SiBiTe3, neutral Si on the Bi site in a sheet, 30-atom cell by LDA (remark: doubtful) → net spin magnetic moment per cell 0.498 Bohr magnetons, maximum atom-resolved spin moment 0.112 Bohr magnetons
M-type LuTaO4 (C2/c), P substituting for O (4-fold site), 3.12% P by r2SCAN → net spin magnetic moment per cell 1 Bohr magnetons, maximum atom-resolved spin moment 0.422 Bohr magnetons